First-principles data

a free-standing (100) film of 6 cation layers cut from polar orthorhombic (Pca21) HfO2, polar axis c, with 2 HCl taken up on each face per 25 Å² cell by r2SCAN+rVV10 (remark: not checked against measurements) -> mean bond length of Cl bound to 1 cation (at the surface) 2.51 Å, mean Bader charge of Cl bound to 1 cation (at the surface) -0.68 e, mean bond length of Cl bound to 2 cations (at the surface) 2.65 Å, mean Bader charge of Cl bound to 2 cations (at the surface) -0.66 e, mean bond length of O bound to 3 cations (at the surface) 2.09 Å, mean Bader charge of O bound to 3 cations (at the surface) -1.30 e